Calculated properties

Neutral nitrogen in an interstitial position (N_i) in tetragonal Ga12TiY3 (P4/mmm) (32-atom supercell) was studied in PBEsol, where its near-Fermi-level density of states (DOS, window half-width ≈ 0.4 eV) equals 0.403 states/eV per atom. Within HISS, the (11-20) surface plane of trigonal Sr2CN2F2 (P-3m1) (film 4.0 angstroms in thickness) is found to have a computed band gap of 4.57 eV. cubic manganese aluminum (Pm-3m) was studied in HISS, where its near-Fermi-level density of states (DOS, window half-width ≈ 0.4 eV) equals 0.294 states/eV per atom, its electron spin polarization in an energy window around EF equals -52.42 % and its largest local spin magnetic moment μ_spin equals 4.038 Bohr magnetons. Measurements on MnAl (τ, P4/mmm) find an ordered moment of 1.94 μB (for Mn). Eu substituting for Sr (next to 12 Al, 1 Ca and 3 Sr) in Sr3CaAl8 (Cm) (1 in 9) was studied in PBEsol, where its cell length a equals 9.926 angstrom, its b-axis length equals 5.733 angstrom, its c equals 9.954 angstrom, its average nearest-neighbor distance at the 16-coordinate dopant site equals 3.386 angstrom and its per-atom volume change ΔV/V0 equals -0.733 %. The (0001) surface plane of trigonal Cu2Ni (P-3m1) (film 6.1 angstroms in thickness) was studied in MS-B86bl, where its near-Fermi-level density of states (DOS, window half-width ≈ 0.2 eV) equals 0.651 states/eV per atom. Within optB86b-vdW, lutetium substituting for tin (LuSn) in alpha-PbO2-type tin(IV) oxide (Pbcn) (25% Lu substitution) is found to have a net spin magnetic moment per cell of 1 Bohr magnetons and a largest local spin magnetic moment μ_spin of 0.189 Bohr magnetons. A (101) film of PdNb (~9 Å slab cut parallel to the {111} planes of the cubic parent structure) was studied in PBEsol+SOC, where its near-Fermi-level density of states (DOS, window half-width ≈ 0.2 eV) equals 0.995 states/eV per atom. The (100) surface of Al5P4Sb (I-4) (17.7 Å film) was studied in r²SCAN+rVV10 (remark: doubtful: it includes the strain energy of another functional's geometry), where its γ_surf equals 1.59 J/m2. A neutral germanium vacancy (VGe) (6-fold site) in trigonal Nb10Ge7 (P-31m) (34-atom supercell) was studied in r²SCAN+SOC, where its near-Fermi-level density of states (DOS, window half-width ≈ 0.4 eV) equals 0.587 states/eV per atom. Within HSE06, monoclinic ordered Cs1.5Rb0.5HgSn (Pm) is found to have a computed largest Eg near the Fermi energy of 0.723 eV and a computed energy separation between the highest filled and lowest empty states of 0.723 eV. Neutral nickel on the ruthenium site (NiRu) in tetragonal Al4NiPt2Ru (I4/mmm) (32-atom supercell) was studied in PBEsol, where its near-Fermi-level density of states (DOS, window half-width ≈ 0.4 eV) equals 0.382 states/eV per atom. Within HSE06, a neutral fluorine vacancy (VF) (6-fold site) in tetragonal CuCsF3 (I4/mcm) (30-atom cell, chemical potentials of the pure elements) (remark: doubtful: it includes the strain energy of another functional's geometry) is found to have a formation enthalpy of 2.62 eV. The (001) surface plane of orthorhombic PtScGe (Pnma) (film 3.7 angstroms in thickness) was studied in r2SCAN, where its near-Fermi-level density of states (DOS, window half-width ≈ 0.2 eV) equals 0.610 states/eV per atom. A neutral cadmium vacancy (VCd) (next to 2 S and 4 Se) in triclinic ordered CdS0.5Se0.5 (P-1) (36-atom cell, chemical potentials of the pure elements) was studied in WC (remark: doubtful: it includes the strain energy of another functional's geometry), where its formation enthalpy equals 2.11 eV. The (010) surface plane of monoclinic AuBaSbTe3 (P2_1/m) (film 8.9 angstroms in thickness) was studied in HSE06, where its valence band maximum below the vacuum level equals 4.71 eV. Within PBEsol, the (101) surface of Nb2Cu (I4/mcm) (7.6 Å film) is found to have a γ_surf of 2.53 J/m2.